crystal  symmetry  theory  calculated density [g/cm3]  formation energy ΔE_cp relative to the most competing phases [meV per atom]  crystal binding energy relative to isolated atoms [eV atom⁻¹]  DOS at E_F [per eV per atom]
GeIr2O5  P-1  DFT (r2SCAN)  10.47  87  5.17  0.36